DFT results

strontium uranium lead oxide (Sr2UPbO6) (Fm-3m)
functional: PBEsol0
calculated band-gap energy: 3.0 eV

3R-NbS2, at a pressure of 2 GPa
functional: GFN1-xTB (tight binding)
calculated band-gap energy: 0.0 eV
lab value: NbS2 (2H, P63/mmc) at ambient pressure: band gap = 0 eV (a metal, no gap)

lead tin hafnium oxide (Pb3SnHf2O9) (P4/mmm), at a pressure of 1.5 GPa
functional: DFT-PBEsol
calculated band-gap energy: 2.4 eV

TiW3Co8 (P3m1)
functional: vdW-DF
calculated band-gap energy: 0.0 eV

chromium boride (Cr3B4) (Immm), uniaxially strained by -2.4% along [001], zero transverse strain
functional: v2-sregTM
calculated band-gap energy: 0.0 eV
lab value: unstrained Cr3B4 (Immm): band gap = 0 eV (metallic, no gap)

manganese aluminum titanium oxide (MnAl2TiO6) (R3), (0001) plane strained biaxially by -1%
functional: DFT-HSE06
remark: not the ground state
calculated band-gap energy: 3.4 eV

cesium lithium vanadium iodide (Cs2LiVI6) (P-3m1)
functional: PBEsol+SOC
calculated band-gap energy: 0.0 eV

alpha-Na2UO4
functional: mTASK
calculated band-gap energy: 2.4 eV

intermetallic Cd2LaRh (Cmcm), uniaxially strained by +3% along [010], zero transverse strain
functional: DFT-PBEsol
calculated band-gap energy: 0.0 eV

WCu8 (I4/mmm), on the lattice of WIr8
functional: HSE12s
calculated band-gap energy: 0.0 eV

intermetallic Ag2Cu3PdSn2 (Pm)
functional: DFT-PBEsol
calculated band-gap energy: 0.0 eV

barium uranium copper oxide (Ba2UCuO6) (I4/mmm)
functional: CAM-B3LYP
calculated band-gap energy: 6.4 eV

Y6NiGe2 (P-62m)
functional: HISS
calculated band-gap energy: 0.0 eV

intermetallic Hg7Cu (Fmmm)
functional: DFT-HSE06
calculated band-gap energy: 0.0 eV

cesium manganese fluoride (Cs2MnF4) (I4/mmm)
functional: OFR2
calculated band-gap energy: 2.6 eV

indium gallium scandium nitride (InGa2Sc3N6) (Amm2), +2% (001) biaxial strain, out-of-plane dimension fixed
functional: DFT-HSE06
calculated band-gap energy: 1.2 eV

Fe4Ni5 (I4/mmm)
functional: DFT-HSE06
remark: doubtful: it relaxed to a cell whose proportions differ from the given one's by over 8%
calculated band-gap energy: 0.0 eV

intermetallic NbMo2Pt2Al6 (Cm)
functional: DFT-r2SCAN
calculated band-gap energy: 0.0 eV

intermetallic TaCo2 (Fd-3m), at a pressure of 12 GPa
functional: DFT-HSE06
calculated band-gap energy: 0.0 eV

intermetallic IrCo2NiAl4 (R-3m)
functional: DFT-r2SCAN
calculated band-gap energy: 0.0 eV

Hf3Zr3Ge2Si (P-62m)
functional: DFT-HSE06
calculated band-gap energy: 0.0 eV

intermetallic LaZnGa (Ima2)
functional: DFT-HSE06
calculated band-gap energy: 0.0 eV

titanium cobalt palladium germanide (Ti3CoPd2Ge3) (Amm2)
functional: DFT (LDA)
calculated band-gap energy: 0.0 eV

PbCl2F3I (Cmce), at a pressure of 0.5 GPa
functional: vdW-DF2
calculated band-gap energy: 0.0 eV

Ge4TeF6 (R3)
functional: DFT-HSE06
calculated band-gap energy: 2.0 eV

AlGa3S4I4 (Cm)
functional: r2SCAN+D3(BJ)
calculated band-gap energy: 1.6 eV

La3In2Ga (P-3m1), +1.6% biaxial strain in the (11-20) plane, other dimensions held
functional: HISS+SOC
calculated band-gap energy: 0.0 eV

Li3SbSSe3 (R3m)
functional: DFT (LDA)
calculated band-gap energy: 1.6 eV

C2MgN2Se2 (P21/c)
functional: rVV10
calculated band-gap energy: 2.8 eV

chalcopyrite CuGaTe2, uniaxial [100] strain of +3%
functional: TASK
calculated band-gap energy: 1.0 eV
lab value: unstrained CuGaTe2 (chalcopyrite, I-42d): band gap = 1.23 eV

intermetallic NbCoNiAl (F-43m)
functional: SOGGA11
calculated band-gap energy: 0.0 eV

chromium molybdenum nitride (CrMoN2) (P4/mmm)
functional: MGGAC
calculated band-gap energy: 0.0 eV